Simulation summary

r2SCAN+rVV10 gives the reaction Si-O + H2S → Si-SH + H-O of one molecule with one Si-O bond in porous organosilicate glass (SiCOH) with two methyl groups to three Si (modelled as Si27C18O45H54) (at one 1.61 Å bond picked for a low transition state, with the attacked Si bonded to 4 O, and the leaving O to 2 Si at an angle of 146° to the bond, in the product) (remark: the glass is a bond-switching model) a Bader atomic charge Q of the attacked silicon centre of 3.14 e, a Bader charge of the leaving oxygen of -1.46 e, a QTAIM charge of the molecule's S atom of -0.68 e and an atoms-in-molecules (AIM) net charge of the transferred hydrogen of 0.65 e.
r2SCAN+rVV10 gives the reaction Si-H + NH3 → Si-NH2 + H2 of one molecule with one Si-H bond in hydrogenated amorphous Si network (H₁₂Si₁₀₈) in which 10% of the atoms are H (at one 1.5 Å bond picked as typical, with the attacked Si bonded to H at 1.50, Si at 2.35, Si at 2.36 and Si at 2.36 Å, and the leaving H to 1 Si, with the molecule beside it, before it reacts) (remark: a learned potential made the glass) a Bader atomic charge Q of the attacked silicon centre of 1.19 e, a Bader charge of the leaving hydrogen of -0.64 e, a QTAIM charge of the molecule's N atom of -1.43 e and an atoms-in-molecules (AIM) net charge of the transferred hydrogen of 0.44 e.